First-principles data

When the (11-20) surface of Y2GaInN4 [R-3m] (6.7 Å film) is calculated with HSEsol, the electron affinity χ is 2.52 eV. When the (100) surface of HFeSe2 [#62] (17.9 Å thick layer) is calculated with PBEsol (remark: doubtful), the theoretical bandgap energy is 0.00 eV. We ran PBE on the (11-20) surface of ordered Cd0.5Zn0.5O [#156] (6.9 Å thick layer) and found that its electron affinity χ is 4.90 eV. When the (11-20) surface of Cd2HgSeTe2 [#156] (4.5 Å thick layer) is calculated with HSEsol, the theoretical bandgap energy is 2.43 eV. We ran PBE on TaNb2N3 [#8] and found that its a-axis length is 10.72 Å, its unit-cell parameter b is 2.914 Å, its cell parameter along the c axis is 8.734 Å and its conventional unit cell angle β is 105.8 °. When La2ScAlO6 [#148] is calculated with PBE, the average ε∞ is 4.913, the n_avg (long-wavelength limit, mean over directions) is 2.216 and the birefringence (ne − no) is -0.072. When the (110) surface of ordered Hf0.5Ti0.5Si2 [#22] (6.3 Å thick layer) is calculated with PBEsol, the WF is 4.06 eV. We ran PBE+D3(BJ) on ordered Sn0.5Si0.5C [#156] and found that its theoretical direct band gap is 2.163 eV. We ran PBEsol on the (11-20) surface of In3P2As [#156] (8.3 Å thick layer) and found that its ionisation energy is 5.07 eV. We ran PBEsol on a substitutional gallium impurity at the magnesium site (next to 1 Se and 3 Te) in CdMg3SeTe3 [#25] (substituted fraction x = 1/12) and found that its a-axis length is 4.482 Å, its unit-cell parameter b is 9.009 Å, its cell parameter along the c axis is 6.318 Å, its ⟨dNN⟩ (dopant site, 4-fold coordination) is 2.722 Å and its atomic volume change ΔΩ/Ω0 is 0.253 %. Measurements on InTe (I4/mcm) find a formation enthalpy of -17.2 kcal/mol, or -0.373 eV/atom (298 K). When indium(II) telluride [#12] is calculated with PBE+D3(BJ) (remark: doubtful: it includes the strain energy of another functional's geometry), the heat of formation is -0.27 eV per atom. When ordered PtGe0.5Si0.5 [#26] is calculated with PBEsol, the density of states N(E) averaged over approximately EF ± 0.4 eV is 0.248 states/eV per atom. We ran SevenNet-0 (machine-learned potential) on a substitutional lead impurity at the gallium site in indium gallium zinc oxide [#160] (substituted fraction x = 1/4) and found that its substitution energy E_sub is 3.62 eV. We ran PBEsol on IrCoNiSi6 [Imm2] and found that its density of states N(E) averaged over approximately EF ± 0.2 eV is 0.262 states/eV per atom. We ran PBE on a neutral tin vacancy in ordered Sn0.125Si0.875 [#8] (Si-rich limit, 32-atom supercell) (remark: doubtful: it includes the strain energy of another functional's geometry) and found that its E_form is 3.06 eV. We ran HSE06@PBE on neutral antisite germanium on the silicon sublattice (site 1 of 13) in GeSi13 [#8] (42-site supercell) and found that its theoretical largest Eg near the Fermi energy is 1.131 eV and its theoretical E_gap (HOMO-LUMO) is 1.131 eV. When ordered Hf0.5Ti0.5C [#59] is calculated with PBE, the density of states N(E) averaged over approximately EF ± 0.2 eV is 0.147 states/eV per atom. When rock-salt zirconium(III) nitride [#225] is calculated with vdW-DF2, the density of states N(E) averaged over approximately EF ± 0.4 eV is 0.336 states/eV per atom. We ran PW91 on the (001) surface of rock-salt indium mononitride [#225] (13.9 Å thick layer) (remark: doubtful) and found that its density of states N(E) averaged over approximately EF ± 0.2 eV is 0.053 states/eV per atom. In experiments on BN (F-43m), the band gap is 6.4 eV (zincblende, 300 K, indirect). We ran PBEsol on cubic boron nitride and found that its theoretical bandgap energy is 4.25 eV. When AgInAsCl [#156] is calculated with r2SCAN, the heat of formation is -0.48 eV per atom. We ran HSE06@PBE on Bi substituting for Sn in dolomite-type SrB2SnO6 [R-3] (1 in 4) and found that its theoretical largest Eg near the Fermi energy is 3.158 eV, its theoretical E_gap (HOMO-LUMO) is 0.978 eV, its net spin magnetization integrated over the cell is 1 μB and its maximum site-projected spin moment is 0.179 μB. When a substitutional tin impurity at the molybdenum site in MoRuN2 [#194] (25% Sn substitution) is calculated with PBE, the ⟨dNN⟩ (dopant site, 6-fold coordination) is 2.708 Å and the atomic volume change ΔΩ/Ω0 is 8.171 %. When K substituting for Ba in BaTe2O6 [P21/m] (1 in 4) is calculated with PBEsol (remark: doubtful: it relaxed to a cell whose proportions differ from the given one's by over 8%), the net spin magnetization integrated over the cell is 0.951 μB and the maximum site-projected spin moment is 0.052 μB.